First-principles data

Formula; Symmetry; Case; Method; Remark; Result
ilmenite potassium metaantimonate; -; -; r2SCAN meta-GGA; -; "shear modulus 37 GPa; Young's modulus 95 GPa"
monoclinic Al₅C₂₀N₄PSi₁₈; Pm; -; r2SCAN meta-GGA; -; calculated band gap 2.14 eV
monoclinic rhodium ditelluride (RhTe₂); C2/m; (100) surface plane; RPBE; on (100), next to Rh and Te; "barrier to splitting gaseous H2 in RPBE 0.75 eV; transition-state energy for splitting H2 in RPBE 0.75 eV; energy of H2's fragments side by side in RPBE 0.30 eV"
hexagonal AlGd₃NiO₇; P6₃; -; HSE06 hybrid DFT; -; calculated least direct gap 5.09 eV
orthorhombic Ga₂GeNi₃Si₃(710); Cmce; no spin; r2SCAN meta-GGA; perhaps lowered by a distortion; surface energy 1.23 J/m²
monoclinic Bi₃Mn₂S₈Sb; Cm; -; r²SCAN+rVV10; -; "density 5.70 g/cm³; energy above competing phases 5 meV/atom; cohesive energy 3.61 eV/atom"
monoclinic Cs₂Se₂SnTe(111̄); C2/m; -; r2SCAN meta-GGA; -; ionization potential 4.55 eV
TiV(PO4)3; R-3; element: V; PBEsol+U+V (U and V by linear response); -; band gap by PBEsol+U+V 2.77 eV
BaIr2P2; I4/mmm; -; r²SCAN+rVV10; -; "density 9.83 g/cm³; energy above competing phases 22 meV/atom; cohesive energy 5.87 eV/atom; states at Fermi level 0.48 per eV per atom"
MnOs; Pm-3m; -; r2SCAN meta-GGA; -; "largest atomic moment 3.26 μB; magnetisation 1.31 T; size of the spin polarisation at Fermi level 81 %; lead of parallel spins over the best other order 72.5 meV per magnetic atom"
rhombohedral Sb₂ScY; R3̄m; -; r²SCAN+rVV10; -; net moment 0.00 μB per atom
monoclinic FeO₅Re(010); C2/c; -; r²SCAN+U+rVV10; -; surface energy 0.32 J/m²
CuAlSi2P4; I-4; (100) surface, slab: large; the study of adsorption in HSE06+D4 (starting from r²SCAN's structures); at this coverage; adsorption energy of H by HSE06+D4 -0.15 eV
LiMg2AlV4O8; I-42d; -; r²SCAN+U; -; energy of formation -2.57 eV per atom
trigonal CdO₆Sb₂(303̄2); P321; -; r2SCAN meta-GGA; -; surface energy 1.33 J/m²
tetragonal copper(I) tetrabromoaluminate (CuAlBr₄); P4̄2c; Se-for-Br substitution; r²SCAN+rVV10; -; room-temperature width of the acceptor's emission band 0.30 eV
Be2GaPN4; Pc; -; r2SCAN meta-GGA; -; "shear modulus 164 GPa; Young's modulus 394 GPa"
CaGe2S2; P-3m1; -; r2SCAN meta-GGA; -; calculated band gap 0.00 eV
orthorhombic Br₃SbSr₃; Pmma; -; r2SCAN meta-GGA; -; energy of formation -2.01 eV per atom
orthorhombic AuMg₆Rh₅(010); Cmmm; -; r2SCAN meta-GGA; -; surface energy 1.58 J/m²
tetragonal AsGaTa; P4/nmm; -; r2SCAN meta-GGA; -; net moment 0.00 μB per atom
triclinic AsBr₂La₈LuS₈SbSc₇Se₁₂; P1; -; r2SCAN meta-GGA; -; volume 25.5 Å³ per atom
orthorhombic Si₆Ta₂Ti; C222; -; r²SCAN+rVV10; -; energy of formation -0.53 eV per atom
RuPd7Si4; P-43m; -; r2SCAN meta-GGA; -; volume 15.2 Å³ per atom